Crystal & Space group & System & Functional & Remark & Result & experiment \\
\hline
Pt & Fm-3m & - & PET-MAD-S 1.6 (machine-learned potential) & - & bulk modulus 215 GPa & bulk modulus 275.3 GPa \\
ZrTi3O8 & P1 & +1% biaxial strain in the (001) plane & GFN1-xTB (tight binding) & doubtful: it relaxed to a cell whose proportions differ from the given one's by over 8% & volume 11.5 Å³/atom & - \\
Sc2Bi2Se3 & R-3m & - & rev-vdW-DF2 & - & density of states within about 0.2 eV of the Fermi level 0.932 states/eV per atom & - \\
Hf3Nb3C4 & P3m1 & external pressure of 2.5 GPa & DFT (PBEsol) & - & volume 13.8 Å³/atom & - \\
ordered Ga0.5Al0.5N & Pmn2_1 & - & DFT (PBE) & - & volume 11.2 Å³/atom & - \\
Mg2TiSnO6 & R3 & -2.4% biaxial strain in the (10-10) plane & PET-MAD-S 1.6 (machine-learned potential) & - & energy relative to the unstrained cell 11.76 meV/atom; mean in-plane stress, positive in tension -7.452 GPa & - \\
tetragonal PbTiO3 & P4mm & -2.25% strain along [001], no Poisson relaxation & DFT (PBE) & - & energy relative to the unstrained cell 1.439 meV/atom; uniaxial stress, positive in tension -1.022 GPa & - \\
CoNi3 & I4/mmm & +1% axial strain in the [001] direction & WC & - & density of states within about 0.2 eV of the Fermi level 1.274 states/eV per atom; mean Fermi velocity 2.624 10⁵ m/s; spin polarisation near the Fermi level -74.72 %; largest spin moment on one atom 1.679 μB & unstrained CoNi3 (Fm-3m): ordered moment 1.9 μB (for Co, neutron diffraction) \\
AgCuSn2 & Pnnm & - & DFT (PBE) & - & density of states within about 0.2 eV of the Fermi level 0.350 states/eV per atom & - \\
spinel ZnIn2O4 & - & -1% axial strain in the [111] direction & CHGNet 0.3.0 (machine-learned potential) & - & volume 13.1 Å³/atom & - \\
Ga4As3Bi & Pmm2 & external pressure of 8 GPa & DFT (PBEsol) & - & lattice constant a 3.971 Å; lattice constant b 7.963 Å; lattice constant c 5.628 Å; density 6.649 g/cm³; mean distance to the nearest neighbour 2.405 Å; shortest distance from As to its first shell of neighbours 2.365 Å & - \\
ScInAl2N4 & Pm & lattice parameters set to ScGaAl2N4 values & DFT (PBE) & - & mean distance to the nearest neighbour 1.908 Å; mean distance from the In site to its 4 nearest neighbours 2.112 Å & - \\